| compound | symmetry | system | functional | result |
|---|---|---|---|---|
| NaMg2As2 | R-3m | - | DFT-LDA | density of states within about 0.2 eV of the Fermi level 0.326 states/eV per atom |
| niobium dioxide | I4_1/amd | (001) plane strained biaxially by -3% | DFT (PBE) | density of states within about 0.2 eV of the Fermi level 0.213 states/eV per atom; energy relative to the unstrained cell 51.04 meV/atom; mean in-plane stress, positive in tension -24.56 GPa |
| RhNiAl2 | P4/mmm | - | DFT (r2SCAN) | density of states within about 0.2 eV of the Fermi level 0.422 states/eV per atom; mean Fermi velocity 4.627 10⁵ m/s |
| ZrTaSi2 | Pmmn | - | DFT (PBE) | density of states within about 0.2 eV of the Fermi level 0.420 states/eV per atom |